{"compound": "SrAg2Zn", "space_group": "R-3m, no. 166", "method": "PBEsol", "E_form [eV atom⁻¹]": -0.21}
{"compound": "Bi3Sb3S4Te5", "space_group": "P1", "system": "sheet, 1 layer", "method": "rVV10", "remark": "doubtful", "ionization energy [eV]": 5.39}